Compound  Space group  Case  Theory  Electronic DOS in a window of about ±0.4 eV centered on the Fermi energy [states/eV per atom]
PbSi3C2Ge2  Pm, #6  +2% strain applied along the [001] axis  GGA-PBEsol  0.205